First-principles data

Q: What does DFT (PBEsol) give for FePt₆Hg (P4/mmm)?
A: The net magnetic moment μ is 0.5 μ_B/atom.

Q: What does HSE06+BSE give for Cs₂AgSbF₆ (Fm3̄m) (on the lattice of Cs2KSbF6)?
A: The lowest direct exciton binding energy is 1.860 eV, the lowest bright exciton energy is 3.254 eV and the onset of the high-absorption region (α ≥ 10/μm) is 3.068 eV.